B1 ZrC by rSCAN → N(E) within ~0.2 eV of E_F 0.136 states/eV per atom